Computed values

PET-OMat-S (machine-learned potential) gives GaInPt in F$\bar{4}$3m, no. 216 a G$_{VRH}$ of 21.41 GPa, a Hill Young's modulus E$_{H}$ of 59.26 GPa, an elastic stiffness c11 of 114.0 GPa, an elastic stiffness c12 of 70.65 GPa, an elastic stiffness c44 of 21.23 GPa and an isotropic Poisson ratio (VRH) of 0.384.
DFT-PBE predicts that ordered Hf$_{0.5}$Ti$_{0.5}$N in P4/mmm, no. 123 has a D(E) averaged from about 0.2 eV below to about 0.2 eV above E$_{F}$ of 0.415 states/eV per atom and a mean carrier speed at the Fermi energy of 7.323 10⁵ m/s.
r2SCAN+rVV10 gives SrBiSbO6 in P312 a CBM effective mass of 0.46 m0.
DFT-PBE gives a Cl$_{N}$ center (site 3 of 4) in ZrTa$_{2}$N$_{3}$ in P$\bar{6}$m2, no. 187 (Cl doping level: 16.7%) a D(E) averaged from about 0.4 eV below to about 0.4 eV above E$_{F}$ of 0.561 states/eV per atom.
SevenNet-0 (machine-learned potential) predicts that ordered In$_{0.5}$Ga$_{0.5}$P$_{0.5}$As$_{0.5}$ in Pmn2$_{1}$, no. 31 has a G$_{VRH}$ of 23.74 GPa and a Hill Young's modulus E$_{H}$ of 62.47 GPa.
PBE0@PBE predicts that a two-dimensional structure of ordered InTe$_{0.5}$Se$_{0.25}$S$_{0.25}$ has a theoretical E$_{gap}$ of 2.68 eV.
HSE06@PBE gives ordered In$_{0.5}$Ga$_{0.25}$Al$_{0.25}$N in Cm, no. 8 a theoretical lowest direct bandgap of 1.712 eV.
DFT-PBEsol predicts that the (111) alpha-Sn surface in Fd$\bar{3}$m, no. 227 (H-capped slab of thickness 3.8 Å) has a surface formation energy with respect to the bulk and H$_{2}$ molecules of 0.357 J m-2.
DFT (r2SCAN) gives the (111) antifluorite Na$_{2}$Te surface (4.1 Å thick) an EA of 1.42 eV.
DFT (LDA) predicts that a Mo$_{W}$ (q = 0) center (site 1 of 2) in a sheet of MoW$_{2}$S$_{6}$ (27-atom host supercell) has an EA of 4.19 eV.
HSE03 gives Al$_{2}$Ga$_{3}$NP$_{4}$ in R3m, no. 160 a theoretical E$_{LUMO}$ − E$_{HOMO}$ of 0.185 eV.
DFT (r2SCAN) predicts that InAl2P2As in P3m1 has a hole eff. mass (directional harmonic avg.) of 0.286 m0.
DFT-PBE gives a Bi$_{Ge}$ center (site 1 of 6) in Ge$_{6}$Si in P$\bar{1}$, no. 2 (substituted fraction x = 1/24) (remark: doubtful) a substitution energy of 1.08 eV.
PBEsol+D3 gives a two-dimensional structure of ordered MgBr$_{0.5}$Cl$_{1.5}$ in C2/m, no. 12 (2-layer-thick film) a theoretical E$_{gap}$ of 5.34 eV.
DFT-PBE gives the (110) NbTi surface in I4$_{1}$/amd, no. 141 (6.8 Å thick) a work function of 3.97 eV.
optB88-vdW predicts that a Pb$_{Al}$ center in AlB$_{2}$P$_{3}$ in P3m1, no. 156 (substituted fraction x = 1/4) (remark: doubtful) has a net spin magnetisation per cell of 0.282 Bohr magnetons and a maximum spin magnetic moment on a single atom of 0.056 Bohr magnetons.
rSCAN predicts that a sheet of MoW3Te8 has a theoretical E$_{gap}$ of 0.00 eV.
PET-OMAD-S (machine-learned potential) predicts that a Rh$_{Si}$ (q = 0) center (5-fold site) in RhLaSi$_{3}$ in I4mm, no. 107 (25-atom supercell, referenced to the pure elements) (remark: doubtful: a label or description may not fit the structure that was computed) has a ΔE$_{f}$ of -0.18 eV.
revPBE gives a two-dimensional structure of Pt$_{2}$TiS$_{2}$Se$_{4}$ (remark: doubtful) a VBM depth below vacuum of 5.43 eV.
AM05 gives ordered HfGe$_{0.5}$Si$_{0.5}$O$_{4}$ in I$\bar{4}$, no. 82 a theoretical maximum gap around the Fermi energy of 4.343 eV and a theoretical E$_{LUMO}$ − E$_{HOMO}$ of 4.343 eV.
DFT (LDA) predicts that HfTi$_{4}$CN$_{4}$ in R3m, no. 160 has a D(E) averaged from about 0.4 eV below to about 0.4 eV above E$_{F}$ of 0.377 states/eV per atom.
As measured, AlP (F-43m) has a static permittivity of 9.8 (zincblende, 298 K). DFT-PBE gives zinc-blende AlP in F-43m a static dielectric constant ε$_{0}$ of 10.4.
DFT-PBEsol gives a Hf$_{Zr}$ center in WZrC$_{2}$ in P$\bar{6}$m2, no. 187 (Hf doping level: 11.1%) a D(E) averaged from about 0.4 eV below to about 0.4 eV above E$_{F}$ of 0.583 states/eV per atom.
MACE-MPA-0 (machine-learned potential) predicts that the (11$\bar{2}$0) VTiC$_{2}$ surface in R$\bar{3}$m, no. 166 (7.5 Å thick) has a surface formation energy of 2.88 J m-2.
Measurements on Al2O3 (phase not stated) find a mean surface energy of 0.905 J/m² (polycrystal). PW91 gives the (001) surface of θ-Al2O3 in C2/m (22.0 Å film) (remark: doubtful: it includes the strain energy of another functional's geometry) a surface formation energy of 1.44 J m-2.
DFT-PBE gives a B$_{i}$ (q = 0) center in Al$_{12}$W in Im$\bar{3}$, no. 204 (26-atom cell, Al-rich growth conditions) a ΔE$_{f}$ of 0.94 eV.
hybrid DFT (HSE06) predicts that a (100)-oriented slab of AgThPO (~8 Å thick, indexed on the ordered crystal's axes, outermost Th replaced by Hf) has a theoretical lowest direct bandgap of 0.896 eV.
DFT-PBE gives the (100) rutile GeO$_{2}$ surface in P4$_{2}$/mnm, no. 136 (11.1 Å thick) a surface formation energy of 0.80 J m-2.
optB88-vdW gives Cd4SO3 in P-43m (remark: doubtful: it includes the strain energy of another functional's geometry) an energy relative to the composition-weighted average of CdO and CdS in their F$\bar{4}$3m forms of 41.89 meV/atom.
Measurements on Si0.5Ge0.5 (alloy, amorphous) find an optical gap of 1.45 eV (film, hydrogenated a-Si,Ge:H, about 50 at.% Ge, glow discharge, Tauc plot). DFT-PBEsol predicts that the (001) ordered Si$_{0.5}$Ge$_{0.5}$ surface in Pmma, no. 51 (H-capped slab of thickness 5.5 Å) has a theoretical E$_{gap}$ of 1.79 eV.
DFT (LDA) gives a two-dimensional structure of NaOH an EA of 1.30 eV.
EAM (force field) predicts that the (100) Al$_{4}$Ag$_{3}$ surface in C2/m, no. 12 (5.7 Å thick) has a surface formation energy of 1.06 J m-2.